Computed values

Q: What does PET-OMat-S (machine-learned potential) give for MoWTa2C2 (space group Pm, no. 6)?
A: The formation energy is -0.38 eV/atom.

Q: What does DFT (PBEsol) give for Bi2Ba3Se6 (space group R-3m, no. 166) (remark: doubtful: it includes the strain energy of another functional's geometry)?
A: The formation energy is -1.24 eV/atom.

Q: What does DFT (PBEsol) give for BeAl2Te3Se (space group P1)?
A: The formation energy is -0.47 eV/atom.

Q: What does DFT (r2SCAN) give for TaZr2CN (space group C2, no. 5)?
A: The formation energy is -1.11 eV/atom.

Q: What does DFT-LDA give for Hg3MgS2Se2 (space group R3m, no. 160) (remark: doubtful: it includes the strain energy of another functional's geometry)?
A: The formation energy is -0.40 eV/atom.

Q: What does MACE-MPA-0 (machine-learned potential) give for SnO2 (space group Pbca, no. 61)?
A: The formation energy is -1.70 eV/atom.
Experiment gives SnO2 (P42/mnm) a formation enthalpy of -577.6 kJ/mol, or -1.995 eV/atom (298 K).

Q: What does r2SCAN+rVV10 give for NiZr2Si2 (space group Immm, no. 71)?
A: The formation energy is -0.95 eV/atom.

Task: estimate the DFT-LDA result for SrGe2 (space group I41/amd, no. 141).
Answer: formation energy -0.54 eV/atom

Q: What does hybrid DFT (HSE06) give for Cs2Ga2Bi2O (space group C2/m)?
A: The formation energy is -0.71 eV/atom.

Task: estimate the r2SCAN+rVV10 result for ScInZn2Rh2O8 (space group C2/m).
Answer: formation energy -1.85 eV/atom

Q: What does DFT-LDA give for ordered Ca2Si0.5Ge0.5 (space group R-3m, no. 166)?
A: The formation energy is -0.57 eV/atom.

Q: What does DFT (r2SCAN) give for Cd2Zn3SSe4 (space group R3m)?
A: The formation energy is -0.81 eV/atom.